## freestanding Hf0.5Zr0.5O2 membrane with (101) faces and 6 cation layers, derived from the tetragonal P42/nmc polymorph, indexed on a 3.6 × 3.6 × 5.2 Å cell, Hf and Zr in alternate planes, with 2 H2O taken up on each face, doped with 1 Ge for Hf per 45 Å² cell, dopants in the second cation layer at the face with the higher vacuum level before doping
r²SCAN+rVV10 results
remark: not checked against measurements
avg. effective CN of Ge: 4.0
mean Ge bond distance: 1.799 Å
average atoms-in-molecules (AIM) charge on germanium: 2.46 e
avg. bond-vector change (far from dopants): 0.02 Å